Relaxed structures from a DFT study of N on O's site near the interface of SiO2 on the polar faces of GaN

They can include metastable forms and reference structures, such as a clean host or a free molecule. Learned potentials proposed many of the starting structures, and made any amorphous part.

A periodic cell (Ga158H12N151O145Si66, charge -1), relaxed in HSE06:
532
Lattice="11.0371 11.4701 0 -11.9201 11.4701 0 0.483 -0.349 25.1699" pbc="T T T"
H 3.674 14.147 -0.001
N -9.168 8.85 0.445
N -2.99 7.191 0.502
N -3.479 18.714 0.485
N -6.872 11.107 0.611
N -2.051 4.213 0.733
N -6.054 8.004 0.685
N -2.521 15.655 0.678
N 2.782 17.208 0.74
N -0.322 17.953 0.726
N 3.235 5.678 0.829
N 0.184 6.516 0.769
N 5.431 7.948 0.776
N -0.719 9.565 0.83
N -3.738 10.336 0.844
N 4.598 11.161 0.766
N 1.5 11.884 0.793
N 0.588 14.924 0.837
N -5.645 16.319 0.761
N 5.831 16.36 0.754
N -1.212 21.05 0.814
N -1.17 1.2 0.904
N 1.03 3.467 0.899
N 2.384 8.793 0.924
N 7.704 10.36 0.881
N -10.021 11.939 0.853
N -1.569 12.643 0.877
N -4.697 13.375 0.894
N 6.779 13.418 0.913
N -7.79 14.166 1.011
N 3.676 14.186 1.016
Ga -7.39 9.341 1.218
Ga -3.892 16.909 1.244
Ga -1.671 19.216 1.24
Ga -3.438 5.445 1.283
Ga -1.183 7.743 1.268
Ga -4.25 8.527 1.303
Ga 4.106 9.349 1.299
Ga -10.444 10.097 1.311
Ga 1.441 18.538 1.275
Ga -2.484 2.464 1.447
Ga -0.31 4.777 1.384
Ga 5.017 6.156 1.435
Ga 1.934 7.066 1.412
Ga 7.183 8.544 1.368
Ga 1.099 10.039 1.364
Ga -5.141 11.564 1.383
Ga 6.315 11.617 1.441
Ga -8.188 12.336 1.371
Ga -2.908 13.889 1.405
Ga -0.781 16.198 1.354
Ga 4.568 17.672 1.375
Ga 0.562 1.706 1.503
Ga 2.779 3.957 1.53
Ga -1.991 10.873 1.472
Ga 9.445 10.899 1.489
Ga 3.275 12.346 1.453
Ga 0.176 13.126 1.451
Ga -6.016 14.631 1.547
Ga 5.446 14.664 1.526
Ga 2.333 15.464 1.454
N -7.379 9.312 3.22
N -3.846 16.967 3.247
N -1.663 19.249 3.235
N -0.318 4.728 3.348
N -3.409 5.499 3.272
N -6.486 6.257 3.316
N -1.213 7.776 3.266
N -4.278 8.529 3.269
N 7.208 8.536 3.314
N 4.158 9.326 3.349
N -10.452 10.071 3.276
N -5.159 11.582 3.344
N -0.763 16.192 3.311
N 1.46 18.522 3.254
N 0.586 1.675 3.428
N -2.514 2.449 3.4
N 2.782 3.951 3.446
N 5.004 6.237 3.373
N 1.911 7 3.394
N 1.015 10.093 3.354
N -2.053 10.843 3.405
N 9.426 10.849 3.417
N 6.334 11.611 3.398
N -8.234 12.346 3.35
N 3.235 12.367 3.41
N 0.159 13.145 3.389
N -2.952 13.903 3.366
N 5.435 14.67 3.447
N 2.33 15.455 3.384
N -6.035 14.647 3.458
Ga -2.958 7.266 3.94
Ga -6.051 8.049 3.915
Ga -9.125 8.819 3.926
Ga 2.373 8.82 3.921
Ga -2.535 15.705 3.946
Ga 2.779 17.247 3.948
Ga -0.318 17.993 3.893
Ga -3.4 18.727 3.941
Ga -1.174 21.013 3.94
Ga -1.186 1.172 4.028
Ga 1 3.469 4.023
Ga -2.088 4.249 3.973
Ga -5.154 5.002 3.983
Ga 3.236 5.749 4.017
Ga 0.129 6.521 3.955
Ga 5.434 8.04 3.976
Ga -0.725 9.546 3.964
Ga -3.828 10.308 3.956
Ga 7.646 10.319 3.988
Ga -6.923 11.069 3.961
Ga 4.566 11.084 4.009
Ga -10.006 11.846 3.968
Ga 1.466 11.847 4.006
Ga -1.612 12.635 3.999
Ga -4.706 13.358 4.005
Ga 6.763 13.388 4.026
Ga -7.816 14.129 4.031
Ga 3.65 14.16 4.02
Ga 0.562 14.935 3.985
Ga -5.582 16.455 3.996
N -2.101 4.247 5.926
N -5.169 5.007 5.931
N 0.123 6.518 5.925
N -2.97 7.277 5.907
N -6.048 8.05 5.892
N 5.444 8.035 5.946
N -9.124 8.829 5.891
N 2.359 8.829 5.92
N -0.733 9.554 5.921
N -3.837 10.319 5.918
N 7.646 10.32 5.945
N -6.926 11.083 5.927
N -10.022 11.848 5.924
N -4.733 13.377 5.944
N 0.557 14.93 5.921
N -2.542 15.71 5.903
N -5.599 16.46 5.944
N 2.79 17.239 5.894
N -0.311 17.991 5.87
N -3.403 18.74 5.907
N -1.167 21.024 5.897
N 0.999 3.457 5.954
N 3.246 5.748 5.956
N 4.558 11.099 5.973
N 1.454 11.859 5.955
N -1.626 12.632 5.956
N 9.849 12.632 5.977
N 6.742 13.395 5.963
N -7.83 14.151 5.978
N 3.643 14.173 5.97
Ga 1.916 7.04 6.513
Ga -2.06 10.82 6.539
Ga 9.423 10.817 6.547
Ga -2.969 13.918 6.527
Ga 8.507 13.926 6.543
Ga 2.308 15.47 6.547
Ga -0.769 16.2 6.519
Ga 1.466 18.51 6.498
Ga -1.642 19.259 6.533
Ga 0.598 1.667 6.574
Ga 2.757 3.982 6.576
Ga -0.327 4.729 6.551
Ga -3.42 5.511 6.592
Ga 5.002 6.259 6.599
Ga -1.208 7.791 6.551
Ga -4.286 8.546 6.563
Ga 7.201 8.542 6.583
Ga -7.362 9.305 6.567
Ga 4.119 9.307 6.579
Ga 1.022 10.075 6.575
Ga -5.155 11.592 6.559
Ga 6.327 11.603 6.578
Ga -8.264 12.353 6.559
Ga 3.215 12.369 6.564
Ga 0.153 13.145 6.569
Ga -6.048 14.677 6.561
Ga 5.423 14.694 6.558
Ga -3.854 16.972 6.593
Ga 4.546 17.744 6.565
Ga 0.577 21.548 6.57
N 1.932 7.041 8.447
N 1.484 18.517 8.428
N 0.609 1.664 8.532
N 2.718 4.002 8.515
N -0.336 4.711 8.494
N -1.218 7.796 8.504
N -4.282 8.556 8.531
N 7.207 8.553 8.548
N -7.352 9.31 8.545
N -2.047 10.813 8.492
N 9.442 10.809 8.497
N -5.154 11.604 8.518
N 6.332 11.61 8.534
N -8.278 12.365 8.51
N 3.201 12.374 8.515
N 0.161 13.142 8.527
N -2.996 13.923 8.458
N 8.486 13.926 8.47
N -6.071 14.694 8.51
N 5.405 14.703 8.505
N 2.272 15.486 8.489
N -0.78 16.186 8.467
N 4.546 17.743 8.53
N -1.654 19.267 8.489
N 0.575 21.559 8.549
N -3.446 5.509 8.558
N 4.997 6.265 8.56
N 4.134 9.312 8.564
N 1.015 10.09 8.559
N -3.883 16.974 8.56
Ga 0.162 6.52 9.003
Ga -1.653 12.642 9.01
Ga 9.829 12.642 9.014
Ga 3.605 14.203 9.044
Ga -0.283 17.988 8.995
Ga -2.106 4.223 9.132
Ga 2.337 8.793 9.138
Ga -6.931 11.128 9.113
Ga 4.55 11.133 9.113
Ga -4.752 13.413 9.121
Ga 6.726 13.422 9.122
Ga -7.867 14.192 9.06
Ga -2.545 15.687 9.124
Ga 1.891 20.264 9.137
Ga 0.977 3.455 9.195
Ga 3.217 5.769 9.182
Ga -2.968 7.284 9.195
Ga -6.017 8.024 9.197
Ga 5.466 8.023 9.209
Ga -0.734 9.545 9.199
Ga -3.804 10.339 9.159
Ga 7.681 10.339 9.162
Ga -10.013 11.861 9.227
Ga 1.463 11.865 9.215
Ga 0.533 14.934 9.176
Ga -5.651 16.45 9.249
Ga 5.822 16.46 9.233
Ga 2.772 17.244 9.166
Ga -3.403 18.748 9.196
Ga -1.17 21.011 9.203
N 0.221 6.524 10.87
N -1.69 12.656 10.888
N 9.79 12.658 10.89
N -7.935 14.228 10.943
N 3.535 14.239 10.923
N -0.225 17.992 10.862
N -2.127 4.213 11.071
N 3.226 5.767 11.105
N 2.375 8.802 11.089
N -3.741 10.37 11.107
N 7.744 10.371 11.107
N -6.949 11.151 11.092
N 4.531 11.158 11.097
N -4.797 13.426 11.069
N 6.681 13.436 11.068
N -2.567 15.676 11.065
N 2.78 17.242 11.091
N 1.928 20.275 11.089
N 0.892 3.432 11.219
N -2.975 7.275 11.172
N -5.999 8.052 11.218
N 5.484 8.055 11.23
N -0.698 9.49 11.232
N 0.45 14.906 11.2
N 5.767 16.437 11.247
N -3.41 18.738 11.173
N -1.132 20.959 11.245
N -9.994 11.876 11.285
N 1.481 11.881 11.278
N -5.708 16.427 11.266
Ga -7.352 9.343 11.456
Ga 4.129 9.348 11.458
Ga -0.38 4.851 11.605
Ga -0.823 16.317 11.599
Ga 0.432 1.577 11.702
Ga -1.135 7.603 11.658
Ga -1.945 10.909 11.671
Ga 9.538 10.913 11.668
Ga -5.127 11.63 11.681
Ga 6.356 11.637 11.669
Ga -8.176 12.516 11.721
Ga 3.299 12.525 11.702
Ga -0.009 13.051 11.677
Ga -3.003 13.885 11.655
Ga 8.476 13.891 11.652
Ga -6.203 14.588 11.714
Ga 5.27 14.601 11.694
Ga -1.575 19.07 11.662
Ga 2.715 4 11.785
Ga -3.467 5.456 11.762
Ga 1.893 7.003 11.78
Ga 2.271 15.473 11.773
Ga -3.903 16.919 11.768
Ga 1.447 18.472 11.772
Ga -4.214 8.623 11.873
Ga 7.272 8.622 11.867
Ga 1.084 10.033 11.891
Ga 0.649 21.505 11.918
Ga 4.905 6.276 11.968
Ga 4.461 17.745 11.955
O -0.869 6.065 13.05
O -1.301 17.518 13.055
O -0.998 11.789 13.182
O 10.52 11.822 13.177
O -7.042 13.521 13.193
O 4.421 13.572 13.169
H 2.735 3.934 13.314
H 1.676 6.925 13.293
H 2.277 15.413 13.303
H 1.221 18.411 13.284
O -5.309 11.303 13.416
O 6.214 11.316 13.408
O -2.996 13.467 13.418
O 8.497 13.476 13.416
O -3.311 5.322 13.553
O 1.405 9.724 13.634
O -3.74 16.775 13.559
O -4.097 8.95 13.666
O 7.423 8.95 13.656
O -10.051 9.767 13.673
O 4.739 6.433 13.793
O 4.3 17.872 13.781
Si -1.895 5.605 14.235
Si -2.126 12.398 14.242
Si 9.378 12.416 14.237
Si -2.322 17.051 14.242
Si -4.442 10.364 14.381
Si 7.083 10.367 14.363
O -3.031 11.139 14.738
O 8.5 11.132 14.716
O 3.537 10.617 14.815
Si -6.982 13.894 14.794
Si 4.494 13.945 14.766
Si 2.333 9.507 14.912
O -5.901 15.12 14.872
O 5.581 15.16 14.859
O 2.661 19.548 14.931
O -1.347 4.279 14.95
O 3.067 8.071 14.983
Si -9.136 9.502 14.954
O -7.97 10.642 14.956
O -1.778 15.724 14.959
Si 3.877 6.683 15.135
Si 3.435 18.145 15.117
O 2.798 5.465 15.33
O -1.901 6.853 15.265
O -8.441 14.361 15.305
O 3.05 14.398 15.33
O 2.328 16.951 15.309
O -2.323 18.287 15.285
O -0.925 1.702 15.461
O -1.372 13.149 15.459
O 6.085 10.246 15.648
O 4.995 12.684 15.615
O 0.957 3.5 15.662
O -5.42 10.234 15.68
O -6.511 12.668 15.72
O 0.516 14.945 15.695
Si 4.719 11.102 15.823
Si -0.61 3.227 15.919
Si 2.472 3.998 15.918
Si -1.055 14.667 15.934
Si 2.018 15.492 15.932
O -4.171 5.889 16.01
Si -6.772 11.082 15.96
O -4.607 17.339 16.017
O 1.467 9.696 16.248
Si -5.187 15.81 16.156
Si 6.296 15.828 16.15
O 1.065 21.064 16.321
Si -3.012 6.977 16.418
Si -3.446 18.425 16.426
O -6.758 6.778 16.538
O 4.734 6.785 16.549
O 8.162 8.537 16.632
O -3.35 8.547 16.652
O -1.097 9.978 16.732
O -4.046 14.809 16.69
O 7.44 14.825 16.681
O -1.446 21.348 16.835
O 4.16 10.909 17.313
O -6.338 15.918 17.294
O 5.148 15.925 17.294
Si 0.355 9.614 17.389
Si -2.534 9.718 17.439
O -1.152 3.391 17.452
O 2.61 4.042 17.504
Si 8.993 9.668 17.458
O -7.264 10.816 17.474
O -1.61 14.816 17.467
O 2.143 15.599 17.516
Si 0.011 21.074 17.514
O 8.098 11.002 17.619
O -3.493 11.001 17.658
O -2.426 6.481 17.838
Si 5.202 5.926 17.862
Si 4.771 17.405 17.855
O -2.879 17.956 17.863
Si -2.682 3.245 18.021
O 0.262 8.095 17.998
Si -3.144 14.693 18.037
O 0.027 19.644 18.295
O 0.753 10.746 18.494
O -10.633 10.8 18.55
O -4.935 6.435 18.683
O 6.53 6.419 18.7
Si 4.391 11.427 18.817
O -3.421 13.312 18.803
O 8.126 13.319 18.773
Si 2.66 4.841 18.888
O 3.983 5.785 18.907
Si 7.534 11.827 18.909
Si 2.24 16.344 18.927
O 3.567 17.283 18.921
Si -3.396 5.99 19.039
O 9.33 9.232 18.986
O -2.1 9.306 18.951
Si -7.112 11.313 19.006
Si -3.993 11.816 18.981
O 5.943 11.82 18.982
O -3.154 4.385 19.081
O 1.342 5.777 19.054
O 3.546 12.782 19.093
O -3.601 15.847 19.087
Si -3.85 17.45 19.059
O -5.577 11.776 19.175
O -8.011 12.646 19.228
O 0.947 17.28 19.199
Si 0.849 7.307 19.299
O 2.177 8.156 19.608
Si 0.483 18.78 19.591
O 3.942 10.184 19.741
O 2.794 3.657 19.968
O -7.541 10.071 19.98
Si 0.704 11.302 20.026
O 2.364 15.139 19.974
Si -10.784 11.323 20.085
Si 2.704 13.584 20.23
O 1.776 19.508 20.219
O 1.617 1.377 20.332
Si 9.355 10.142 20.332
Si -2.08 10.173 20.327
O -3.381 11.118 20.312
O 8.073 11.116 20.269
O 1.266 12.801 20.256
Si -8.837 13.571 20.286
O -2.913 6.667 20.409
O -3.382 18.111 20.445
O -0.281 7.237 20.491
Si 2.809 9.329 20.513
O 10.625 11.126 20.486
O -0.833 11.183 20.498
O -0.762 18.649 20.649
Si -8.664 9.364 20.93
O 1.606 10.329 20.93
O -9.883 10.417 21.065
Si -1.726 7.419 21.219
Si -2.232 18.877 21.288
O -2.045 8.996 21.416
O -2.545 20.46 21.45
O 3.629 13.66 21.546
O -7.924 13.646 21.615
O 3.36 8.598 21.796
O -8.254 8.887 22.43
O -6.674 11.441 22.362
O 4.886 11.529 22.403
O -1.811 6.806 22.732
Si -7.089 12.927 22.79
Si 4.465 13.021 22.77
O -2.37 18.315 22.824
Si 3.041 8.662 23.391
O -5.772 8.941 23.409
O 5.73 13.802 23.442
O -5.761 13.572 23.477
O -0.907 16.151 23.503
O 0.684 19.13 23.534
O -1.6 2.376 23.598
O -0.369 4.816 23.633
O -4.529 6.53 23.632
O 1.769 7.639 23.592
O 0.76 12.318 23.62
O -1.967 13.695 23.596
O -3.569 15.791 23.616
O 4.486 15.946 23.552
O 1.886 16.507 23.588
O 1.094 1.134 23.734
O -3.024 4.597 23.712
O 2.313 4.795 23.715
O 6.884 6.61 23.657
O 2.433 10.174 23.713
O -7.076 15.582 23.741
O 4.321 6.574 23.752
O 8.064 8.694 23.814
O -1.565 10.583 23.829
Ga -5.87 10.686 23.774
O 9.75 10.726 23.814
O -4.117 11.158 23.788
O 3.822 18.38 23.822
Si 1.877 20.161 23.78
Si -2.936 6.951 23.902
O -3.183 8.559 23.853
N 4.76 8.901 23.863
O -9.759 10.206 23.878
Ga 5.378 10.631 23.891
O 7.131 11.154 23.881
O -8.245 12.584 23.947
O 3.292 12.741 23.936
Ga 0.329 17.379 23.938
Si -3.499 18.595 23.942
Ga 0.986 6.013 23.993
Si -2.102 15.228 24.021
Ga -5.299 15.331 23.991
Ga 6.212 15.544 23.958
Ga -0.66 0.933 24.103
Si -1.586 3.901 24.084
Si -5.74 7.546 24.087
Ga -0.981 12.278 24.072
Si 3.335 16.851 24.117
Si 3.763 5.149 24.224
Si 5.576 7.492 24.2
Si -3.027 10.098 24.239
Si 2.091 11.663 24.19
Si 8.319 10.203 24.285
Si -9.594 11.762 24.264
H 1.565 3.124 25.047
H -0.27 9.322 24.983
H -4.264 12.981 25.04
H 1.117 14.557 24.985
H -0.775 20.812 24.969
H 7.198 13.02 25.06
H -7.295 13.884 25.166
